DFT results

Q: What does phonons alone in PBEsol, at 300 K give for CsTi3Bi5 intermetallic [P6/mmm]?
A: The 300 K mean free path of conduction electrons is 8.8 nm.